According to r²SCAN+rVV10, WMoSe$_2$S$_2$ (Pmc2$_1$, #26) has a magnetic moment per atom of 0.00 μB per atom.
According to r²SCAN+rVV10, IrTe$_2$ (Pnnm, #58) has a magnetic moment per atom of 0.00 μB per atom.